First-principles data

At the DFT (r2SCAN) level, Ta2Pb in I4/mmm (remark: without LO-TO splitting) shows a highest Γ-point phonon frequency of 162 1/cm. According to BEEF-vdW, Sc3Bi2Te in C2/m has a calculated band gap of 0.0 eV. At the rSCAN level, ScAgZn2 in Fm-3m shows an average DOS within approximately ±0.2 eV of the Fermi level of 0.358 states/eV per atom and a Fermi velocity averaged over the Fermi surface of 6.163 10⁵ m/s. According to hybrid DFT (HSE06), Pb5SeTe4 in C2/m (+3% biaxial strain in the (010) plane) has a cell parameter a of 15.56 Å, a length of lattice vector b of 4.470 Å, a lattice constant c of 11.50 Å, a density of 7.749 g cm⁻³, a ⟨dNN⟩ of 3.223 Å and a shortest Se–neighbor distance in the first coordination shell of 3.137 Å.